r²SCAN+rVV10 on rev-vdW-DF2 geometries run on clean anatase TiO2(101) surface, ordered monolayer of the carboxylic acid C8H8O2 (R-COOH → RCOO* + H*, R = benzyl, H* on a surface anion) (remark: not checked against measurements; a small difference, which magnifies errors) finished: reaction energy per added molecule (on going from 2.58 to 3.45 per nm², negative if favourable) = -1.8 eV, reaction energy per added molecule (on going from 3.45 to 5.17 per nm², negative if favourable) = -0.9 eV